First-principles data

Q: What does DFT (r2SCAN) give for NiIr in #62?
A: The Ni atomic magnetic moment μ(Ni) is 0.38 μB and the Ir atomic magnetic moment μ(Ir) is 0.19 μB.

Task: estimate the r2SCAN+U result for Ac₃Zn₂CoO₉ in #164.
Answer: Zn atomic magnetic moment μ(Zn) -0.11 μB and Co atomic magnetic moment μ(Co) 1.14 μB

Q: What does DFT (r2SCAN) give for CeUPu₂N₄ in #10?
A: The Ce atomic magnetic moment μ(Ce) is 0.36 μB and the U atomic magnetic moment μ(U) is -0.99 μB.

Task: estimate the DFT (r2SCAN) result for CuNiCoSe₄ in #74.
Answer: Ni atomic magnetic moment μ(Ni) 0.33 μB

Task: estimate the r2SCAN+rVV10 result for Na₃Sc₃CrTe₈ in #166.
Answer: Cr atomic magnetic moment μ(Cr) 3.16 μB

Task: estimate the r2SCAN+rVV10 result for Li₂HgPuCl₈ in #10.
Answer: Pu atomic magnetic moment μ(Pu) 3.85 μB

Q: What does r2SCAN+U give for BaMn₃(BO₃)₄ in #155?
A: The Mn atomic magnetic moment μ(Mn) is 3.21 μB.

Task: estimate the DFT (r2SCAN) result for Na₂ReF₆ in #136.
Answer: Re atomic magnetic moment μ(Re) 1.49 μB

Q: What does DFT (r2SCAN) give for K₃PdF₆ in #14?
A: The Pd atomic magnetic moment μ(Pd) is 0.61 μB.

Task: estimate the DFT (r2SCAN) result for Ir₂CoGa in #123.
Answer: Ir atomic magnetic moment μ(Ir) 0.41 μB and Co atomic magnetic moment μ(Co) 2.25 μB

Q: What does DFT (r2SCAN) give for NbFe₄Ag in #216?
A: The Nb atomic magnetic moment μ(Nb) is -1.15 μB and the Fe atomic magnetic moment μ(Fe) is 2.58 μB.

Task: estimate the DFT (r2SCAN) result for Fe₂Co in #65.
Answer: Co atomic magnetic moment μ(Co) 2.01 μB

Q: What does r2SCAN+U give for CsVMoF6 in Imma?
A: The V atomic magnetic moment μ(V) is 2.24 μB and the Mo atomic magnetic moment μ(Mo) is 1.75 μB.

Q: What does r2SCAN+U give for NiPdV2O8 in P-3m1?
A: The Ni atomic magnetic moment μ(Ni) is 1.70 μB.

Task: estimate the r2SCAN+rVV10 result for InGa₂UBr₈ in #10.
Answer: U atomic magnetic moment μ(U) 2.73 μB

Task: estimate the DFT (r2SCAN) result for Ca2YTcO6 in P21/c.
Answer: Tc atomic magnetic moment μ(Tc) 1.14 μB

Task: estimate the DFT (r2SCAN) result for YMnCo in #74.
Answer: Y atomic magnetic moment μ(Y) -0.40 μB, Mn atomic magnetic moment μ(Mn) 3.35 μB and Co atomic magnetic moment μ(Co) 1.58 μB

Task: estimate the r2SCAN+rVV10 result for Ba₂InNpS₆ in #14.
Answer: Np atomic magnetic moment μ(Np) 2.32 μB

Task: estimate the DFT (r2SCAN) result for YCo2Ga2B in P4/mmm.
Answer: Y atomic magnetic moment μ(Y) 0.06 μB, Co atomic magnetic moment μ(Co) 0.85 μB and B atomic magnetic moment μ(B) -0.04 μB

Q: What does DFT (r2SCAN) give for Ti₃Nb₃Sn₂ in #155?
A: The Ti atomic magnetic moment μ(Ti) is 0.34 μB and the Nb atomic magnetic moment μ(Nb) is 0.04 μB.

Q: What does DFT (r2SCAN) give for Ag₆CrF₁₂ in #148?
A: The Ag atomic magnetic moment μ(Ag) is -0.28 μB and the Cr atomic magnetic moment μ(Cr) is 2.15 μB.

Task: estimate the DFT (r2SCAN) result for V2FeGa in F-43m.
Answer: Fe atomic magnetic moment μ(Fe) 2.00 μB

Task: estimate the DFT (r2SCAN) result for MnFeSi₂ in #123.
Answer: Mn atomic magnetic moment μ(Mn) 0.85 μB and Fe atomic magnetic moment μ(Fe) -0.18 μB

Task: estimate the DFT (r2SCAN) result for Mn₂Pd₄GaSb in #166.
Answer: Mn atomic magnetic moment μ(Mn) 4.13 μB and Sb atomic magnetic moment μ(Sb) -0.04 μB